monoclinic HfO2, complex of a carbon atom occupying an oxygen lattice site and an oxygen vacancy, charge +1, spin 1/2, on the O site with 4 Hf at a mean 2.20 Å and the O site with 3 Hf at a mean 2.08 Å, about C1 symmetry / HSE06 (remark: this charge is never the stable one) / net unpaired spin on all carbon atoms combined: 0.69 electrons / net unpaired spin on all hafnium atoms combined: 0.11 electrons / net unpaired spin on all oxygen atoms combined: 0.20 electrons
β-Si3N4, complex of a carbon atom occupying a silicon lattice site and a nitrogen vacancy, charge -2, spin 1/2, on the N site with 3 Si at a mean 1.74 Å, about C1 symmetry / DD-PBE0 on HSE06 geometries / net unpaired spin on all carbon atoms combined: 0.70 electrons / net unpaired spin on all nitrogen atoms combined: 0.19 electrons / net unpaired spin on all silicon atoms combined: 0.11 electrons
3C-SiC in F-43m, complex of an oxygen atom occupying a carbon lattice site and a silicon vacancy, 3C polytype, charge +1, spin 3/2, about C3v symmetry / DD-PBE0 on HSE06 geometries (remark: a state with opposed spins is lower; not HSE06's ground state) / net unpaired spin on all carbon atoms combined: 2.80 electrons / net unpaired spin on all oxygen atoms combined: 0.02 electrons / net unpaired spin on all silicon atoms combined: 0.18 electrons
alpha-quartz SiO2 in P3221, carbon interstitial defect, charge -1, spin 1/2, about C1 symmetry / DD-PBE0 on HSE06 geometries / net unpaired spin on all carbon atoms combined: 0.64 electrons / net unpaired spin on all oxygen atoms combined: 0.28 electrons / net unpaired spin on all silicon atoms combined: 0.08 electrons
diamond cubic Si, complex of a substitutional antimony dopant and a carbon interstitial defect, charge 0, spin 1/2, about Cs symmetry / PBEsol on HSE06 geometries / net unpaired spin on all carbon atoms combined: 0.01 electrons / net unpaired spin on all antimony atoms combined: 0.04 electrons / net unpaired spin on all silicon atoms combined: 0.96 electrons